First-principles data

Task: estimate the RPBE//rev-vdW-DF2 result for Co(CO)$_{3}$* → Co(CO)$_{2}$* + CO* on Si-terminated CoSi$_{2}$(111) (remark: the barrier may be far too high, as the top wasn't joined to the reactant; no saddle, as the path falls straight to the products).
Answer: energy of the highest point on the proposed path relative to the adsorbed reactant 0.52 eV

Q: What does DFT (r2SCAN) give for an In atom (bonded to 4 O and 1 H; to 5 O without the defect; 2.26 Å from the defect) at an O vacancy holding one H (charge +1; as H on metal; the missing O was bonded to 1 In and 3 Ga; nearest metals Ga at 1.9 Å, Ga at 1.9 Å, Ga at 2.2 Å, In at 2.3 Å and Ga at 3.4 Å) in amorphous In-Ga oxide (In:Ga = 1:2) (remark: such values missed their lab check, which had only other elements; a learned potential made the glass)?
A: The quadrupole coupling constant C_Q of ¹¹⁵In is 125 MHz and the asymmetry parameter of the nuclear quadrupole interaction is 0.88.

Task: estimate the r2SCAN+rVV10 result for a single H atom on free-standing monolayer 1H-MoS$_{2}$ with two S vacancies, one per face, as close together as possible (permeation TS).
Answer: highest harmonic vibrational frequency of the guest (sheet fixed) 1826 cm^-1, ω$_{harm}$ of the guest (2nd highest mode, fixed sheet) 1746 cm^-1 and partial-Hessian harmonic wavenumber of the guest, 3rd highest mode, imaginary reported as negative -697 cm^-1

Task: estimate the DFT (r2SCAN) result for the recoil ejection of AlCl from the surface of initially bare Al(100), then modified (added Cl: 12.6 per nm²) (kick along the outward normal to the group fragment of 1 Al and 1 Cl as a whole with ligands that it shared with its neighbours, which has 4 Al-Al and 1 Cl-Al bonds to the surface and whose Al lies 3.74 Å below the highest atom, 1.27 nm² cell at 0 K) (remark: this method missed its lab check on differences between elements' cohesive energies).
Answer: frozen-atom removal energy (to take neutral fragment of 1 Al and 1 Cl far away with every atom frozen) 3.79 eV